Computed values

elementary step SiCl₃F* → SiCl₃* + F* on Si-terminated MoSi₂(101̄1) (hexagonal phase) by optB88-vdW//rev-vdW-DF2 (remark: not checked against measurements) -> energy of reaction with all species adsorbed separately -0.24 eV
W-doped In₂O₃ (Ia-3, 6.25% of In sites substituted, 1.9×10²¹ cm⁻³), periodic array of neutral dopants, site beside 6 O, at the undoped r2SCAN lattice, site symmetry 2, no spin-orbit coupling by LAK on r2SCAN geometries (remark: not checked against measurements; another form is close in energy, and other methods may prefer it) -> doping-induced valence-band-edge shift ΔEv for the lowest split component (majority spin) -0.177 eV, spectral weight carried by the lowest level split from the top of the valence band, for majority spin 41 %, doping-induced valence-band-edge shift ΔEv for the second-lowest split component (majority spin) -0.085 eV, spectral weight of the next-to-lowest majority-spin level formed by the splitting of the top of the valence band 44 %
SiH₃OH(ads) → SiH₂OH(ads) + H(ads) on the W(110) surface by r2SCAN+rVV10//rev-vdW-DF2 (remark: not checked against measurements) -> energy of reaction with all species adsorbed separately -0.40 eV
a-SiO₂ slab with 4.1 surface OH per nm², reaction [C4H11O2Si]* + Mo(CO)6 → [C4H11O2Si]Mo(CO)5* + CO at a full inhibitor layer of butyltrihydroxysilane (bound by Si(nBu)(OH)3 + H* → SiC4H11O2* + H2O; 2.8 per nm²), less one molecule per cell,, 1.45 nm² cell, gas at 10 Pa by transition-state theory on HSE06-D3(BJ)//r2SCAN+rVV10 (remark: not checked against measurements; one patch of a glass that a learned potential made; the slab has a lower form; with estimated vibrations) -> Arrhenius activation energy referenced to the adsorbed state at 250 °C 1.40 eV, common logarithm of the forward reaction rate coefficient (per second, from the adsorbed state) at 250 °C -0.9, log10 kr (reverse reaction, kr in s⁻¹) at 250 °C 7.8, log10 of the reaction probability per surface collision at 250 °C -10.2
monoclinic HfO2 (P21/c), Sn on Hf's site next to interstitial O, charge +2, C1 symmetry, atom: the defect's O, with 2 O and 2 Hf as neighbours by r2SCAN -> on-site IFC along the stiffest principal axis (rest of the lattice fixed) 23.7 eV/Å², second-largest eigenvalue of the single-atom Hessian (all other atoms frozen) 14.2 eV/Å², smallest eigenvalue of the on-site force-constant matrix with all other atoms held fixed 7.20 eV/Å²
reaction Ru(tmm)* → Ru* + tmm* on Al-terminated RuAl(100), tmm: trimethylenemethane by harmonic transition-state theory on optB88-vdW//rev-vdW-DF2 (remark: the same calculation in rev-vdW-DF2 missed its lab check on barriers) -> log10 k_fwd (s⁻¹) at 200 °C -3.2, log10 k_fwd (s⁻¹) at 300 °C -0.6, log10 k_fwd (s⁻¹) at 400 °C 1.3, log10 of the reverse rate coefficient in s⁻¹ per surface site at 300 °C, for unit coverages of the reacting species -0.8
CH₃C(C)CHC(C)CH₂(ads) → CH₃C(C)CHC(C)CH(ads) + H(ads) on the Ru(0001) surface by r2SCAN+rVV10//rev-vdW-DF2 (remark: the same calculation in rev-vdW-DF2 missed its lab check) -> activation energy from the adsorbed reactant 0.77 eV
ordered Sc₀.₁₂₅Al₀.₈₇₅N (Cm), Sc-site Ti, an ordered alloy by HSE06 (remark: less sure for a partly filled d or f shell; the host's gap may be too narrow; this method missed its lab check) -> (+1/0) defect level above the top of the valence band 3.84 eV, (+1/0) defect level below the bottom of the conduction band 1.54 eV, (0/-1) defect level above the top of the valence band 5.14 eV, (0/-1) defect level below the bottom of the conduction band 0.23 eV
p(2×2) asymmetric-dimer structure of clean Si(100), reaction Si2H6 → SiH2(SiH3)* + H*, 1.18 nm² cell, gas at 10 Pa by transition-state theory on optB88-vdW//r2SCAN+rVV10 (remark: r2SCAN+rVV10 missed its lab check on sticking probabilities; a lower path may exist) -> Arrhenius activation energy referenced to the adsorbed state at 250 °C 0.19 eV, common logarithm of the forward reaction rate coefficient (per second, from the adsorbed state) at 250 °C 9.5, log10 kr (reverse reaction, kr in s⁻¹) at 250 °C -3.2, log10 of forward reaction events per site per second at 250 °C, disregarding the reverse reaction 3.8
substitutional N at the O site in a-InGaZnO with In:Ga:Zn = 2:1:1, charge +1, as N bonded to an O, with O bonded to In at 2.07 Å, In at 2.36 Å, and N bonded to Zn at 1.93 Å, In at 2.10 Å, In at 2.16 Å by r2SCAN (remark: a learned potential made the glass) -> R_O-N 1.502 Å, highest harmonic vibrational frequency of the defect atoms (host fixed) 820 cm^-1, atoms-in-molecules (AIM) charge on that oxygen atom -0.86 e, atoms-in-molecules (AIM) charge on that nitrogen atom -0.88 e
gas-phase reaction P(SiH3)3 → P(SiH3)2 + SiH3 by PBE0-D3(BJ) -> length of the P-Si bond to the dissociating ligand before dissociation 2.247 Å, total Wiberg-Mayer bond order to the leaving ligand 0.99, relaxed stretching force constant of the bond being broken 188 N/m, q_Bader(LG), reactant (LG = leaving group) 0.56 e, electronic dissociation energy to unrelaxed fragments 315 kJ/mol
MoOCl₃(ads) → MoCl₃(ads) + O(ads) on the Mo(110) surface by harmonic transition-state theory on RPBE//rev-vdW-DF2 (remark: it probably has a faster way to split; further bonds break past the saddle) -> log10 k_fwd (s⁻¹) at 200 °C 7.8, log10 k_fwd (s⁻¹) at 300 °C 8.6, log10 k_fwd (s⁻¹) at 400 °C 9.2, log10 of the reverse rate coefficient in s⁻¹ per surface site at 300 °C, for unit coverages of the reacting species 6.7, log10 of the reactive sticking coefficient at 300 °C 0.0
iron (Fe) (Im3̄m), ferromagnetic by RPBE -> lattice constant a 2.862 Å [experimental value: a = 2.866 Å (α)]
SiClF₃/IrSi(011), Si-terminated, axes b < a < c by rev-vdW-DF2 (remark: this method missed its lab check) -> adsorption energy E_ads (negative = bound) -0.31 eV, formation energy with HF(g), SiH₄(g), HCl(g) and H₂(g) as reference species -4.95 eV
Σ13 (431)[1̄11] STGB in CsCl-type NiAl by RPBE (remark: not checked against measurements) -> excess energy of the grain boundary per unit area 0.990 J m⁻²
isolated neutral H–Ne atom pair, lowest electronic state found, the interaction energy over the bare nuclei's repulsion by scalar-relativistic r2SCAN (remark: not checked against measurements) -> Coulomb screening factor for atoms 0.25 Å apart 0.292, Coulomb screening factor for atoms 0.3 Å apart 0.228, Coulomb screening factor for atoms 0.35 Å apart 0.178, Coulomb screening factor for atoms 0.4 Å apart 0.139, Coulomb screening factor for atoms 0.45 Å apart 0.110, Coulomb screening factor for atoms 0.5 Å apart 0.0873
InGaZnO₄ (amorphous, low density, 4.75 g/cm³), In atom (bonded to 5 O; to 6 O without the defect; 2.14 Å from the defect) at an O vacancy (charge 0; the missing O was bonded to 1 In, 2 Ga and 1 Zn; nearest metals Ga at 1.6 Å, In at 2.1 Å, Ga at 2.2 Å, Zn at 2.5 Å and Ga at 2.9 Å) by LAK on r2SCAN geometries (remark: such values missed their lab check, which had only other elements; a learned potential made the glass) -> C_Q (e²qQ/h) of ¹¹⁵In -171 MHz
chemically disordered fcc Ag₀.₂₅Au₀.₇₅ by r2SCAN -> a 4.119 Å, mean Ag-Ag bond distance 2.912 Å, mean first-neighbor Ag-Au distance 2.908 Å, mean Au-Au bond distance 2.915 Å
rutile TiO2 with 2 Al for Ti and 1 O vacancy in 16 formula units, one quasi-random cell, stress-free, space group Cm, the ideal rutile cell's axes a ≤ b by r2SCAN+rVV10 (remark: not checked against measurements) -> lattice constant a 4.560 Å, cell length b 4.560 Å, lattice constant c 2.948 Å, volume per formula unit 30.64 Å^3, maximum absolute deviation of the lattice angles α, β, γ from 90° 0.9 degrees
amorphous SiO2 on amorphous InGaZnO4, Si atom (bonded to 4 O at 1.59 to 1.63 Å; 2.7 Å from the defect's centre; 2.2 Å into the amorphous SiO2 from the interface) at an O vacancy (charge +2; 3.0 Å into the amorphous SiO2 from the interface) in a stack by HSE06 ΔSCF (remark: atoms' shifts narrowly missed their lab check; one small model of the interface; includes a wider rearrangement of the stack; atoms move off their sites; the frozen core made Si's shifts 12% too large in test molecules; not converged with the cell's size) -> defect-induced shift in the Si 2p binding energy of the same atom 0.37 eV
the gas-phase reaction InMe2(NMe2) → InHMe2 + MeN=CH2 by CCSD(T)//PBE0-D3(BJ) (remark: not checked against measurements) -> ΔrH(298 K) 113.8 kJ/mol
Pb₃Ba (R3̄m), r2SCAN structure by LAK -> (ρ₀λ)_a, constant mean free path 34.3 ×10⁻¹⁶ Ω m², (ρ₀λ)_c, constant mean free path 12.5 ×10⁻¹⁶ Ω m², ρλ product (constant mean free path, from the direction-averaged conductivity) 21.7 ×10⁻¹⁶ Ω m²
otherwise H-covered InP(001)-2×2, reaction CH3* → CH3(g) (desorption of a radical) at a surface P atom, one H on each dimer, a neighbouring P bears H, 1.39 nm² cell by rev-vdW-DF2//r2SCAN+rVV10 (remark: not checked against measurements) -> energy cost of desorption 3.07 eV
product complex of the gas-phase ligand exchange SiH2Cl2 + Al(N(CH3)2)3 → SiHCl2N(CH3)2 + AlH(N(CH3)2)2, singlet by PBE0-D3(BJ)//ωB97X-D3(BJ) (remark: not checked against measurements) -> enthalpy at 298 K with respect to the infinitely separated reactants -95.7 kJ/mol
the gas-phase dissociative electron attachment e⁻ + HfCl(NH2) → HfCl + NH2⁻ by CCSD(T)//ωB97X-D3(BJ) (remark: not checked against measurements; the spin-orbit correction may lower a closed shell slightly too much) -> thermochemical onset at 0 K 3.85 eV
the gas-phase dissociative ionization e⁻ + GeF2(NH2)2 → GeF(NH2)2⁺ + F + 2 e⁻ by r2SCAN-D4//ωB97X-D3(BJ) (remark: not checked against measurements) -> thermochemical onset at 0 K 12.66 eV
4H-SiC (P63mc), Li on C's site, 4H polytype, quasi-cubic (k) C site, charge -1, Li relaxed off the site, like an interstitial beside a vacancy, no free-carrier scattering, 1e20 defects/cm³ by HSE06 (partly with r2SCAN force constants) + T-matrix and Boltzmann transport (remark: the same calculation in r2SCAN missed its lab check on dopants that give free carriers; from a small supercell, whose images affect the defect strongly) -> average phonon-defect relaxation rate 1/τ at 2 THz, mass mismatch only 0.0023 ns⁻¹, average phonon-defect relaxation rate 1/τ at 3 THz, mass mismatch only 0.011 ns⁻¹, average phonon-defect relaxation rate 1/τ at 4 THz, mass mismatch only 0.036 ns⁻¹, average phonon-defect relaxation rate 1/τ at 6 THz, mass mismatch only 0.19 ns⁻¹, average phonon-defect relaxation rate 1/τ at 8 THz, mass mismatch only 0.74 ns⁻¹, average phonon-defect relaxation rate 1/τ at 12 THz, mass mismatch only 1.4 ns⁻¹
gaseous IrO2Br, name: bromodioxoiridium by B2GP-PLYP-D3(BJ)//ωB97X-D3(BJ) (remark: not checked against measurements) -> vertical IE 10.08 eV, first adiabatic ionization energy 10.06 eV, EA_v 1.78 eV, adiabatic electron affinity 2.34 eV, anion vertical detachment energy 3.31 eV
β-silicon nitride (P6₃/m), Si-site Ga, net spin 1 μB at charge 0 and 0 μB at charge -1 by HISS (remark: such values missed their lab check) -> vertical emission energy for radiative electron capture at charge state 0 4.51 eV, vertical electron photoionization energy of the defect in charge state -1 6.45 eV, vertical emission energy for recombination of a valence band hole with the defect in charge state -1 0.17 eV, vertical photoionisation energy for hole release from charge state 0 2.11 eV
nonpolar o-phase (Pbcn) Hf₀.₅Zr₀.₅O₂ (010) film with 4 layers of metal ions and vacuum on both sides, indexed on a 4.9 × 5.7 × 5.2 Å cell, Hf and Zr in alternate planes, bare by r2SCAN+rVV10 (remark: not checked against measurements) -> layer-averaged bond length for cation layer 1 (layer 1 at the face with the higher vacuum level) 2.042 Å, layer-averaged bond length for cation layer 2 (layer 1 at the face with the higher vacuum level) 2.087 Å, layer-averaged bond length for cation layer 3 (layer 1 at the face with the higher vacuum level) 2.088 Å, layer-averaged bond length for cation layer 4 (layer 1 at the face with the higher vacuum level) 2.044 Å
TiN(111)/o-Hf₀.₅Zr₀.₅O₂/TiN(111) capacitor, Ti atom (bonded to 3 N at 2.05 to 2.10 Å, 2 O at 2.27 to 2.32 Å and 1 Zr at 3.53 Å; in the electrode's outer plane that the polarization points towards) in a stack by PBEsol ΔSCF on r2SCAN geometries (remark: atoms' shifts narrowly missed their lab check; one small model of the interface; the stack's own moments are left out) -> Ti 2p3/2 core-electron binding energy (CEBE) from the Fermi level, with one-line calibration to experiment 455.10 eV, Ti 2p BE shift vs. the electrode-interior average -0.46 eV, initial-state component of the titanium 2p chemical shift from the mean peak position inside the electrode -0.43 eV, final-state contribution to the Ti 2p core-level shift relative to the mean line inside the electrode -0.03 eV
isolated neutral Mn–Ru atom pair, lowest electronic state found, relative to the separate atoms by scalar-relativistic CCSD(T) (remark: not checked against measurements; less sure, as one determinant describes the pair poorly) -> interaction energy at a separation of 0.6 Å 988.1 eV, interaction energy at a separation of 1.4 Å 10.45 eV, interaction energy at a separation of 1.5 Å 5.419 eV